Simulation summary

Compound; Space group; Case; Functional; Remark; Result
rutile GeO2; P42/mnm; Fe on Ge's site, charge -1, spin 5/2, about D2h symmetry, nucleus: O with 2 Ge at 1.83 Å and 1 Fe at 1.99 Å, 1.99 Å from the atom with the most spin, mean of 2 alike; HSE06; -; "principal ¹⁷O hyperfine value (smallest in size) -13.0 MHz; principal ¹⁷O hyperfine value (middle in size) -14.7 MHz; principal ¹⁷O hyperfine value (largest in size) -20.6 MHz; core-polarization part of the isotropic ¹⁷O hyperfine coupling 1.92 MHz"
HfF4(100); -; "ligand transfer F* + BCl3 → Cl* + BFCl2, which hands Cl to a top Hf atom (originally bonded to 6 F; already with 1 Cl in place of as many F), 1.52 nm² cell"; HSE06-D3(BJ)//r²SCAN+rVV10; "r2SCAN+rVV10 missed its lab check on barriers; a more strongly bound state lies off this path; no saddle was found"; overall barrier (largest rise from any state to a later one, desorption included) 0.48 eV
amorphous oxide with a metal composition of In:Ga:Zn = 2:3:1; -; "O atom (bonded to 2 In and 2 Zn; 3.50 Å from the defect) at an O vacancy with one H 3.4 Å away (charge -1; as H on metal; the missing O was bonded to 2 In, 1 Ga and 1 Zn; the metals nearest to the vacant site are In at 1.5 Å, In at 1.8 Å, In at 2.6 Å, In at 2.8 Å and Ga at 3.4 Å)"; r²SCAN; "such values missed their lab check; a learned potential made the glass; metals trap two of the electrons, and in HSE06 such forms are almost never as stable as charge +1; the sign means little, as η is near 1"; "quadrupole coupling C_Q of ¹⁷O 1.36 MHz; field-gradient asymmetry η 0.90"
Mn/Os(0001) (single adatom, B step, triangular microfacet); -; -; transition-state theory on RPBE with r²SCAN+rVV10's prefactor; the same calculation in r2SCAN+rVV10 missed its lab check on barriers; "rate per path of hopping on the terrace (25 °C) 7.4e+08 s⁻¹; rate per path of hopping on the terrace (100 °C) 3.8e+09 s⁻¹; rate per path of hopping on the terrace (250 °C) 2.4e+10 s⁻¹; rate per path of hopping on the terrace (400 °C) 6.7e+10 s⁻¹"
HCHO* decomposition to HCO* and H* on the (111) face of iridium carrying 3.1 acetylacetonate groups per square nanometer; -; 1.61 nm² cell, acac: acetylacetonate; optB88-vdW//rev-vdW-DF2; "the same calculation in rev-vdW-DF2 missed its lab check on clean surfaces' barriers; the layer has a lower arrangement that the search missed; the layer rearranges into a higher form than its reference, and a lower one may exist; the search may have missed a lower arrangement of the layer; any barrier to entering the layer is left out; the saddle is mainly another motion than the bond's breaking"; energy of the transition state relative to the gas-phase reactant -0.64 eV
IrSi (iridium monosilicide); Pnma; vanadium diffusion by exchange with a vacancy, on Ir's site, paired with a vacancy of Ir, axes b < a < c; r²SCAN; "this method missed its lab check; an upper bound"; activation energy of diffusion at a fixed vacancy concentration 3.06 eV
single Co adatom on Ta(110) with 0.25 ML Ir substituted into the top layer; -; -; transition-state theory on r²SCAN+rVV10; "not checked against measurements; the added element's arrangement is assumed; the prefactor is assumed, and may be tenfold off"; "rate per path of exchange with a surface atom (25 °C) 6.2e-05 s⁻¹; rate per path of exchange with a surface atom (100 °C) 0.15 s⁻¹; rate per path of exchange with a surface atom (250 °C) 1100 s⁻¹; rate per path of exchange with a surface atom (400 °C) 160000 s⁻¹"
4H-SiC(0001), with one OH on each top Si atom; -; band of the Si-O stretch of OH bonded to Si (3 modes per cell) at the reacting site before the step O-H* + SiMe3(NMe2) → O-SiMe3* + HNMe2, 1.0 nm² cell; GGA-PBEsol; an idealized termination; harmonic wavenumber (intensity-weighted mean) 854 cm-1
monoclinic (P21/c) Hf0.5Zr0.5O2 with Gd on 12.5% and Si on 6.25% of cation sites and compensating vacancies on 3.12% of O sites; -; stress-free, one quasi-random Hf13Zr13Gd4Si2O62 cell; GGA-PBEsol; -; "mean static permittivity (at fixed strain) 18.6; lowest principal static permittivity (at fixed strain) 16.2; middle principal static permittivity (at fixed strain) 19.1; highest principal static permittivity (at fixed strain) 20.4"
amorphous oxide with a metal composition of In:Ga:Zn = 3:2:1; -; "Zn atom (bonded to 4 O; 2.91 Å from the defect) at interstitial H (charge +1; as a hydroxyl; nearest metals Ga at 2.4 Å, Zn at 2.5 Å, Ga at 2.8 Å, Zn at 2.9 Å and Ga at 3.1 Å)"; HSE06 on r²SCAN geometries; "such values missed their lab check; a learned potential made the glass"; quadrupole coupling C_Q of ⁶⁷Zn -22.9 MHz
Si–O bond cleavage in SiF3-OSi(OH)3 (a cluster model of SiO2) by H3PO4 in aqueous solution; -; 1 further explicit water, etchant at 1 mol/L, associative path; r²SCAN-D4/SMD//B3LYP-D4; "this method missed its lab check; in ωB97M-V/SMD it lies below a neighboring minimum, so is no barrier from that side"; Gibbs energy of the third transition state relative to the separated reactants (H transfer, 25 °C) 21.7 kJ/mol
Ni2Al3; P-3m1; free-standing 1.11 nm thick (10-10) film, 10 atomic layers, both faces Al-terminated, 300 K, current along [1-210]; RPBE on rescaled r²SCAN geometries; not checked against measurements; "ballistic conductance per width 6.82 G₀/nm; ballistic conductance per cross-sectional area 0.469 ×10¹⁵ S/m²; ratio to the bulk's ballistic conductance per area 0.814; ratio to the bulk's conductivity (at the same constant relaxation time) 0.751"
α-aluminum oxide; -; Co(i), charge +1, spin 1, about S6 symmetry, nucleus: Co with 6 O at 2.05 Å and 2 Al at 2.18 Å, part of the defect and with the most spin; r²SCAN on HSE06 geometries; not checked against measurements; quadrupole coupling eQVzz/h of ⁵⁹Co 20.2 MHz
Si(001)-2×1 surface without adsorbates; -; "band of the bend of OH bonded to Si (mixed with the Si-O stretch of OH bonded to Si; one mode per cell) at the reacting site after the step H2O(g) → OH* + H* (at the two atoms of one dimer (bare Si and bare Ge)), 2.4 nm² cell"; rev-vdW-DF2; "not checked against measurements; the product may have lower forms"; infrared intensity (per cell, field normal to the surface) 70 km/mol
aqueous cleavage of the Ge-Ge bond of Ge(OH)-Ge at a corner of a ten-atom cage cut from germanium and capped with H, as on a (111) face (a cluster model of germanium) by HF; -; 3 further explicit waters, etchant at 1 mol/L, associative path; PBE0-D3(BJ)/SMD//B3LYP-D4; "this method missed its lab check; the change with temperature is unreliable; rough, as its top isn't a saddle; ωB97M-V's barriers for Ge and SiGe are far above those from measured etch rates"; log10 of the Eyring rate per bond in s⁻¹ (80 °C, 1 mol/L of etchant) -8.7
cubic indium(III) oxide; -; Tc(In), charge +1, spin 3/2, on the In site with 6 O at a mean 2.18 Å, about S6 symmetry, nucleus: O with 4 In at 2.12 to 2.23 Å, 4.08 Å from the atom with the most spin, mean of 6 alike; HSE06; -; net p spin on the atom (in its PAW sphere) 0.007 electrons
amorphous oxide with a metal composition of In:Ga:Zn = 1:3:6; -; "O atom (bonded to 1 Ga and 2 Zn; 3.26 Å from the defect) at an O vacancy (charge 0; the missing O was bonded to 4 Zn; nearest metals Zn at 1.6 Å, Zn at 1.8 Å, Zn at 1.8 Å, Zn at 2.9 Å and Zn at 3.1 Å)"; HSE06 on r²SCAN geometries; "such values missed their lab check; a learned potential made the glass"; quadrupole coupling C_Q of ¹⁷O 2.94 MHz
inward diffusion of N at the Ru(10-11) surface; -; the most weakly bound atom of an adsorbed layer of 4.5 N atoms/nm² (3 per cell), with the others left on the surface, from its most stable site up to 2.15 Å deep to that 2.15 to 4.3 Å deep; RPBE on rescaled rev-vdW-DF2 geometries; "not checked against measurements; not the effective barrier, as the route passes a lower minimum that would trap the atom"; energy of the saddle point relative to the starting site (without zero-point energy) 1.81 eV
SiO2(101) (α-cristobalite, 4.9 single silanols/nm²); -; "reaction O-ZrI3* + NH3 → O-ZrI2(NH2)* + HI (co-reactant's ligand exchange; following O-H* + ZrI4 → O-ZrI3* + HI; the grafted Zr is bonded to one O and one OH of the surface), 1.63 nm² cell"; transition-state theory on rev-vdW-DF2//r²SCAN+rVV10; "r2SCAN+rVV10 missed its lab check on barriers; the products lie above the transition state"; "log10 of the rate of crossing the barrier in s⁻¹ (from the gas at 1 Torr, per free site, 200 °C) -2.8; log10 of the rate of crossing the barrier in s⁻¹ (from the gas at 1 Torr, per free site, 300 °C) -2.0; log10 of the rate of crossing the barrier in s⁻¹ (from the gas at 1 Torr, per free site, 400 °C) -1.4; log10 of the rate constant of crossing the barrier in s⁻¹ (from the adsorbed state, 100 °C) -6.7; log10 of the rate constant of crossing the barrier in s⁻¹ (from the adsorbed state, 200 °C) -2.6; log10 of the rate constant of crossing the barrier in s⁻¹ (from the adsorbed state, 300 °C) 0.0"
SrF2(111) surface; -; ligand transfer F* + Hacac → acac* + HF, which hands acac to a top Sr atom (originally bonded to 7 F), 1.29 nm² cell; r²SCAN+rVV10; not checked against measurements; "adsorption energy before reaction (negative if bound) -0.90 eV; reaction energy (from the separated reactants to the separated products) 0.40 eV; reaction energy (from the separated reactants to the adsorbed products, before desorption) -0.08 eV; desorption energy of the gaseous product 0.49 eV"
RhO(acac) adsorbed on Rh(100); -; acac: acetylacetonate; RPBE//rev-vdW-DF2; the same calculation in rev-vdW-DF2 missed its lab check; formation energy (against Rh(s), CH4(g), H2O(g) and H2(g)) 7.50 eV
AlN(000-1) under H coverage; -; neutral As atom on N's site, H on three top atoms in four, 1.00 nm² cell; RPBE//r²SCAN+rVV10; "r2SCAN+rVV10 missed its lab check; includes a rearrangement of the surface"; "segregation energy from the fifth atomic layer to the top atomic layer (a covered site) (negative if favourable) -1.61 eV; segregation energy from the fifth atomic layer to the top atomic layer (a threefold site) (negative if favourable) -3.08 eV; segregation energy from the fifth atomic layer to the third atomic layer (negative if favourable) -0.25 eV"
α-Ga2O3 in space group R-3c with Ge on 1.56% of its Ga sites, N(Ge) = 6.5×10²⁰ cm⁻³; -; periodic array of neutral dopants, at the undoped r2SCAN lattice, no spin-orbit coupling; TASK on r²SCAN geometries; the same calculation in HSE06 missed its lab check; computed change in the band gap on doping (between the host-like band edges) -0.071 eV
W2C (tungsten semicarbide); P-31m; Ga(W), rich limits set by the pure elements or spontaneous vacancies, ignoring other compounds; optB86b-vdW on r²SCAN geometries; not checked against measurements; "solution energy (W-rich, Ga from bulk Ga) 1.69 eV; solution energy (C-rich, Ga from bulk Ga) 1.61 eV"